First-principles data

Within HSE06 hybrid DFT, Lu_Hf–La_Hf in monoclinic HfO₂ [P2₁/c, No. 14] (charge -1, spin 1/2, about C1 symmetry, nucleus: Hf with 7 O at 2.03 to 2.30 Å, 3.97 Å from the atom with the most spin) (remark: this charge is never the stable one; the isotropic part lacks core polarization) is found to have a ¹⁷⁷Hf isotropic hyperfine parameter a_iso of 6.62 MHz and a ¹⁷⁷Hf dipolar HFC A_dip (A∥ = A_iso + 2A_dip) of 3.13 MHz. B_Si–Al_Si in hafnon (HfSiO₄) (charge -1, spin 1/2, about Cs symmetry, nucleus: Hf with 8 O at 2.08 to 2.36 Å, 2.36 Å from the atom with the most spin) was studied in HSE06 hybrid DFT (remark: the isotropic part lacks core polarization), where its ¹⁷⁷Hf isotropic hyperfine parameter a_iso equals -10.6 MHz and its ¹⁷⁷Hf dipolar HFC A_dip (A∥ = A_iso + 2A_dip) equals -0.51 MHz. Within HSE06 hybrid DFT, V_Al–Hf_Al in α-Al₂O₃ [R3̄c, No. 167] (charge 0, spin 1, about C1 symmetry, nucleus: Hf with 6 O at 1.90 to 2.25 Å, part of the defect, 3.48 Å from the atom with the most spin) (remark: the isotropic part lacks core polarization) is found to have a ¹⁷⁷Hf isotropic hyperfine parameter a_iso of -0.49 MHz and a ¹⁷⁷Hf dipolar HFC A_dip (A∥ = A_iso + 2A_dip) of 0.04 MHz. Within PBEsol on HSE06 geometries, Y on Zr's site in HfZrO4 [Pc] (polar orthorhombic phase, Hf and Zr in alternate (001) planes, charge 0, spin 1/2, about C1 symmetry, nucleus: Hf with 7 O at 2.05 to 2.21 Å, 2.16 Å from the atom with the most spin) (remark: a lower, rearranged state exists; the isotropic part lacks core polarization) is found to have a ¹⁷⁷Hf isotropic hyperfine parameter a_iso of -14.9 MHz and a ¹⁷⁷Hf dipolar HFC A_dip (A∥ = A_iso + 2A_dip) of 0.42 MHz.